formula; space group; method; D(E) averaged from about 0.4 eV below to about 0.4 eV above EF [states/eV per atom]
La12Sn3Al intermetallic; P4/mmm; r2SCAN+SOC; 1.155